DFT results

LaCo₂AsN (100) (space group Cmcm, No. 63), 5.6 Å thin film / r2SCAN / average nearest-neighbor distance ⟨dNN⟩ 2.071 Å / slab thickness d between the centres of the outermost atoms 3.919 Å / shortest interatomic contact 1.746 Å
TaIr₂, (010) film, roughly 12 Å in thickness, outermost Ir sites occupied by Co / PBEsol / average nearest-neighbor distance ⟨dNN⟩ 2.637 Å / height difference Δz between the highest and lowest atoms 9.633 Å / dNN between a substituted site and the rest of the film 2.571 Å
W2MoS4Te2 (space group Cm), sheet, 1 layer / HSE06+D3 / average nearest-neighbor distance ⟨dNN⟩ 2.456 Å / height difference Δz between the highest and lowest atoms 3.521 Å / lattice constant a 3.259 Å / lattice constant b 16.82 Å
SrAg₄ (100) (space group I4/mmm, No. 139), 6.4 Å thin film / r2SCAN / average nearest-neighbor distance ⟨dNN⟩ 2.814 Å / slab thickness d between the centres of the outermost atoms 4.539 Å / shortest interatomic contact 2.619 Å
YMnAu₄ (110) (space group P4/mmm, No. 123), 7.5 Å thin film / r2SCAN / average nearest-neighbor distance ⟨dNN⟩ 2.841 Å / slab thickness d between the centres of the outermost atoms 5.363 Å / shortest interatomic contact 2.756 Å
LiAgSO4 (space group I-4), (100) surface, 10.1 Å film / HSE06 / average nearest-neighbor distance ⟨dNN⟩ 1.652 Å / slab thickness d between the centres of the outermost atoms 9.687 Å / shortest interatomic contact 1.454 Å
CaSnS2 (space group P4/nmm), (100) surface, 8.1 Å film / HSE06 / average nearest-neighbor distance ⟨dNN⟩ 2.643 Å / slab thickness d between the centres of the outermost atoms 7.986 Å / shortest interatomic contact 2.537 Å
Ga₂GeTe (110) (space group I4̄2d, No. 122), 4.2 Å thin film / HSE06 / average nearest-neighbor distance ⟨dNN⟩ 2.495 Å / slab thickness d between the centres of the outermost atoms 3.000 Å / shortest interatomic contact 2.448 Å
Ag₄TeSe₅ (110) (space group I4/m, No. 87), 18.5 Å thin film / r2SCAN / average nearest-neighbor distance ⟨dNN⟩ 2.715 Å / slab thickness d between the centres of the outermost atoms 17.23 Å / shortest interatomic contact 2.617 Å
BaSr₂Ag₆ (101̄0) (space group P6/mmm, No. 191), 14.2 Å thin film / r2SCAN / average nearest-neighbor distance ⟨dNN⟩ 2.973 Å / slab thickness d between the centres of the outermost atoms 12.05 Å / shortest interatomic contact 2.738 Å
TaNi5 (space group Cmmm), (100) surface, 7.2 Å film / r2SCAN / average nearest-neighbor distance ⟨dNN⟩ 2.425 Å / slab thickness d between the centres of the outermost atoms 5.393 Å / shortest interatomic contact 2.381 Å
tetragonal MoB (100), 6.2 Å thin film / r2SCAN / average nearest-neighbor distance ⟨dNN⟩ 2.035 Å / slab thickness d between the centres of the outermost atoms 4.604 Å / shortest interatomic contact 1.793 Å
CoNi₃Cu₂, (0001) film, roughly 12 Å in thickness, outermost Ni sites occupied by Pt / PBEsol / average nearest-neighbor distance ⟨dNN⟩ 2.443 Å / height difference Δz between the highest and lowest atoms 10.53 Å / dNN between a substituted site and the rest of the film 2.468 Å
Cs₂SbOF₅ (100) (space group I4mm, No. 107), 6.3 Å thin film / HSE06 / average nearest-neighbor distance ⟨dNN⟩ 2.166 Å / slab thickness d between the centres of the outermost atoms 5.414 Å / shortest interatomic contact 1.830 Å
Mg₂Au₃Bi (101) (space group P4/mmm, No. 123), 6.3 Å thin film / r2SCAN / average nearest-neighbor distance ⟨dNN⟩ 2.752 Å / slab thickness d between the centres of the outermost atoms 5.107 Å / shortest interatomic contact 2.672 Å
IrCu, (100) film, around 11 Å thick, {111} surface in the parent cubic setting, substitutional Al on the outermost Cu sites / PBEsol / average nearest-neighbor distance ⟨dNN⟩ 2.568 Å / height difference Δz between the highest and lowest atoms 9.045 Å / dNN between a substituted site and the rest of the film 2.616 Å